Simulation summary

formula	case	theory	remark	E_pot relative to the resting slab plus the isolated projectile [eV]
α-quartz SiO2(0001) bearing 9.7 nm⁻² geminal silanols, OH-to-Cl exchanged at 9.7 nm⁻²	one impact of a neutral 50 eV Ar atom, normal incidence at 0 K, aimed 0.1 Å off the highest Si, the path missing an Cl 1.5 Å above the top by 1.31 Å and a top-level Si by 0.10 Å, when the force on the projectile is largest	r²SCAN+rVV10 on r²SCAN geometries	not checked against measurements; one trajectory, not a mean	17.65
Si(100)-(2×1), with one Cl on each dimer atom	one impact of a neutral 50 eV Ar atom, incident at 55° from the normal, on a line that passes 0.91 Å from Cl 1.9 Å above the top and 1.65 Å from Si 1.2 Å below the top, slab at 0 K, at the moment of the greatest force on the projectile	r²SCAN+rVV10 on r²SCAN geometries	not checked against measurements; one trajectory, not a mean	17.02
fluorinated m-HfO2(-111) (18.3 F nm⁻²) after 4.6 nm⁻² O → 2 F exchanges	one impact of a neutral 50 eV Ar atom, incidence along the surface normal, lateral distance 0.85 Å to the F atom 2.1 Å below the top and 1.61 Å to the Hf atom 2.9 Å below the top, slab temperature 0 K, at peak projectile force	r²SCAN+rVV10 on r²SCAN geometries	not checked against measurements; one trajectory, not a mean	12.25